First-principles data

With r2SCAN, we obtain for one extra H2O molecule (intact or dissociated into two OH groups) in amorphous In-Ga-Zn-O (In:Ga:Zn = 2:3:1) (Fermi level at the conduction band minimum, against water vapour) (remark: a learned potential made the glass; not checked against measurements, and a related check on crystals missed; without dispersion) a standard deviation over sites beside voids of the formation energy (charge 0, as two hydroxyls) of 0.38 eV and a standard deviation over sites beside voids of the formation energy (charge 0, as a whole molecule) of 0.20 eV.
Calculations on a Ga atom (bonded to 5 O at 1.88 to 2.00 Å) in InGaZnO4 quenched into the amorphous state at 270 K ps⁻¹ (no defects, quench #7) with r2SCAN with semicore states (remark: such values missed their lab check; a learned potential made the glass; the sign means little, as η is near 1) yield a quadrupole coupling C_Q of ⁷¹Ga of 18.5 MHz.
Calculations on 1/3[-12-10](10-10) slip in ZnO [P6_3mc] (narrowly spaced planes, interplanar spacing 0.93 Å) with HSE06 on r2SCAN geometries (remark: not checked against measurements) yield a unstable stacking fault energy (also relaxed sideways) of 1489 mJ/m².
Calculations on a Pbcn HfO2 (100) slab in vacuum (4 cation layers) (Miller indices referred to a 4.9 × 5.7 × 5.2 Å cell, clean surface) with HSE06 on r2SCAN+rVV10 geometries (remark: not checked against measurements; the k-mesh can miss a band edge) yield an ionisation energy (mean of both faces) of 8.44 eV, an electron affinity (mean of both faces) of 2.98 eV and a theoretical band gap (counting any surface states) of 5.47 eV.
Calculations on CH4(a) → CH3(a) + H(a) on the Mo(321) facet with r2SCAN+rVV10//rev-vdW-DF2 (remark: not checked against measurements) yield a reaction energy (each species adsorbed separately) of -1.04 eV.
Calculations on a 3-atom Au nanocluster on a single-layer 1T-HfS2 nanosheet (putative global minimum, unreacted with the surface) with r2SCAN+rVV10 (remark: this method missed its lab check; rests on an intact structure that is metastable against reacting with the surface) yield a binding energy per atom against isolated adatoms (positive if bound) of 0.99 eV and an energy to detach one atom as an isolated adatom of 1.51 eV.
With r2SCAN+rVV10, we obtain for the reaction La-O-H* + HfCl4 → La-O-HfCl3* + HCl (next cycle's ligand exchange; following O-H* + LaCp3 → O-La(C5H5)2* + CpH and then O-La(C5H5)2* + H2O → O-La(C5H5)(OH)* + CpH and then O-La(C5H5)(OH)* + H2O → O-La(OH)2* + CpH; the grafted La is bonded to two O and two OH of the surface) on α-cristobalite SiO2(101) with single silanols (one OH per surface Si) at 4.9 per nm² (1.63 nm² simulation cell) (remark: other bonds change too; the reference surface relaxed to a lower form) a H-Cl distance at the transition state (a bond that the reaction forms) of 1.33 Å, a Hf-O distance at the transition state (a bond that the reaction forms) of 1.86 Å, a O-H distance at the transition state (a bond that the reaction breaks) of 1.79 Å, a Hf-Cl distance at the transition state (a bond that the reaction breaks) of 2.96 Å and a lower bound on the transition state's imaginary frequency of 90 cm-1.
Calculations on the Σ57 (227)[1-10] symmetric tilt grain boundary in CsCl-type RuAl with r2SCAN (remark: not checked against measurements) yield a work of separation to the crystal's plain, relaxed faces of 3.65 J/m² and a work of cleaving the perfect crystal on the boundary's planes of 5.49 J/m².
With B2GP-PLYP-D3(BJ)//ωB97X-D3(BJ), we obtain for the gas-phase dissociation BCl(OtBu) → BCl + OtBu (remark: not checked against measurements) a bond dissociation energy at 0 K of 4.37 eV.
With HSE06 on r2SCAN+rVV10 geometries, we obtain for antipolar orthorhombic (Pbca) Hf0.5Zr0.5O2 with Ca on 3.12% of the cation sites, compensating vacancies on 1.56% of the O sites and uncompensated vacancies on 1.56% of the O sites (stress-free, one quasi-random Zr16Hf15CaO62 cell) (remark: not checked against measurements) a highest filled level relative to the polar Pca21 phase's (aligned at the anions) of 0.10 eV and a lowest empty level relative to the polar Pca21 phase's (aligned at the anions) of 0.07 eV.
Calculations on gas-phase NH2⁺ formation via e⁻ + SiF(NH2) → SiF + NH2⁺ + 2e⁻ with r2SCAN-D4//ωB97X-D3(BJ) (remark: not checked against measurements) yield a thermochemical threshold energy at 0 K of 15.55 eV.
Calculations on gaseous Ge(CH2Ph)Cl3 (name: (benzyl)trichlorogermane) with binary-encounter-Bethe (BEB) theory on Hartree-Fock orbitals with an ωB97M-V threshold (remark: not checked against measurements) yield a total electron-impact ionization cross section at 70 eV of 26.0 Å², a total electron-impact ionization cross section at 100 eV of 25.2 Å², a total electron-impact ionization cross section at 200 eV of 19.7 Å², a total electron-impact ionization cross section at 500 eV of 11.5 Å² and a total electron-impact ionization cross section at 1000 eV of 6.91 Å².
Calculations on a pair of neutral Ge and Hg atoms in vacuum (lowest electronic state found, relative to the separated-atom limit) with scalar-relativistic r2SCAN (remark: not checked against measurements) yield an interaction energy (0.8 Å apart) of 545.9 eV, an interaction energy (0.9 Å apart) of 339.6 eV, an interaction energy (1 Å apart) of 213.9 eV, an interaction energy (1.1 Å apart) of 134.2 eV, an interaction energy (1.2 Å apart) of 84.52 eV and an interaction energy (1.3 Å apart) of 53.59 eV.
With PBEsol, we obtain for TiO2 (anatase, 12 f.u.) with 2 of the Ti sites occupied by Bi and 1 of the O sites vacant (most stable configuration found, fully relaxed cell, P1 symmetry, ideal anatase axes with a ≤ b) (remark: the same calculation in r2SCAN+rVV10 missed its lab check; the anatase cell is partly reconstructed) a soft-mode frequency along a of 256 cm-1, a soft-mode frequency along b of 286 cm-1, a soft-mode frequency along c of 291 cm-1, a soft-mode share of the ionic permittivity along a of 0.09, a soft-mode share of the ionic permittivity along b of 0.12 and a soft-mode share of the ionic permittivity along c of 0.11.
Calculations on the gas-phase dissociation HfCpMe⁻ → HfCp⁻ + CH3 with ωB97M-V//ωB97X-D3(BJ) (remark: not checked against measurements; unsure, as CCSD(T) disagrees) yield a dissociation energy at 0 K of 3.25 eV.
With HSE06, we obtain for a Ge atom (bonded to 3 Si at 2.38 to 2.39 Å and 1 Ge at 2.42 Å; 3.7 Å from the defect's centre; 4.8 Å into the Si0.75Ge0.25 from the interface) at a Si vacancy (charge -1; spin moment 1 μB; 4.8 Å into the Si0.75Ge0.25 from the interface) in a stack of SiO2/strained-Si0.75Ge0.25(001) (in-plane lattice constant of Si) (remark: one small model of the interface; the alloy is an ordered stand-in) an intrinsic-atomic-orbital (IAO) charge of Ge (ground state) of -0.06 e.